{"compound": "AlWO4", "space_group": "C2/m, No. 12", "method": "HSE", "calculated widest gap near the Fermi level [eV]": 2.343, "calculated gap between filled and empty levels [eV]": 2.343}
{"compound": "VTi2C3", "space_group": "I4/mmm, No. 139", "system": "(100) facet, film thickness 6.0 Å", "method": "MACE-MPA-0 (machine-learned potential)", "surface energy [J/m²]": 3.21}
{"compound": "Ni8Fe3", "space_group": "C2/m, No. 12", "system": "(001) facet, film thickness 8.6 Å", "method": "GGA-PBEsol", "net moment [μB per atom]": 1.27}
{"compound": "CuTiGe", "space_group": "I4/mmm", "system": "(100) surface, 10.8 Å film", "method": "SevenNet-0 (machine-learned potential)", "surface energy [J/m²]": 1.59}